Simulation summary

Within PBEsol, a $\mathrm{Ga_{Zn}}$ center (next to 4 S) in MgZn$_3$S$_3$Se (#160) (on 1 of 12 sublattice sites) is found to have a cell parameter a of 3.915 Å, a unit cell dimension c of 38.17 Å, an average bond length at the dopant site (4 nearest neighbors) of 2.440 Å and a volume change per atom of 1.363 %.
Within PBEsol, a $\mathrm{N_{O}}$ center (2-fold site) in Au$_2$O$_3$ (#43) (on 1 of 18 sublattice sites) is found to have a cell parameter a of 10.51 Å, a b lattice parameter of 12.84 Å, a unit cell dimension c of 3.919 Å, an average bond length at the dopant site (2 nearest neighbors) of 1.949 Å and a volume change per atom of 0.434 %.
Within r²SCAN+D3(BJ), In$_4$Te$_2$SeS (#8) is found to have a cell parameter a of 17.37 Å, a b lattice parameter of 4.141 Å, a unit cell dimension c of 7.170 Å, a theoretical density of 5.368 g/cm3, an average nearest-neighbor distance of 2.699 Å and a β (conventional cell) of 97.87 °.
Within PBEsol, a $\mathrm{Ge_{Sb}}$ center (site 1 of 2) in SrEuMg$_4$Sb$_4$ (#10) (12.5% Ge-doped) is found to have a cell parameter a of 7.567 Å, a b lattice parameter of 4.646 Å, a unit cell dimension c of 8.061 Å, an average bond length at the dopant site (4 nearest neighbors) of 2.711 Å and a volume change per atom of -2.322 %.
Within PBE, In$_2$GaAl$_5$N$_8$ (#156) is found to have a cell parameter a of 3.241 Å and a unit cell dimension c of 21.19 Å.
Ta substituting for Zr (site 2 of 2) in HfZr3O8 (Pmm2) (1 in 6) was studied in PBE, where its cell parameter a equals 3.618 Å, its b lattice parameter equals 7.220 Å, its unit cell dimension c equals 5.251 Å and its volume change per atom equals -0.331 %.
YNbO$_4$ (#4) was studied in LDA, where its cell parameter a equals 5.110 Å, its b lattice parameter equals 5.146 Å and its unit cell dimension c equals 5.272 Å.
A $\mathrm{S_{Te}}$ center (next to 3 Ge and 3 Sc) in ScGe$_2$SbTe$_5$ (#156) (on 1 of 20 sublattice sites) was studied in rev-vdW-DF2, where its cell parameter a equals 4.192 Å, its unit cell dimension c equals 17.04 Å, its average bond length at the dopant site (6 nearest neighbors) equals 2.971 Å and its volume change per atom equals -1.160 %.